Within r²SCAN+SOC, the TaWN2(11-20) surface (space group #187) (7.3 Å slab) is found to have a density of electronic states g(E) within roughly 0.2 eV on either side of the Fermi level of 0.442 states/eV per atom. Within r2SCAN, ScGa3Al2N6 (space group #156) (remark: doubtful: it includes the strain energy of another functional's geometry) is found to have a formation energy per atom of -1.2 eV/atom.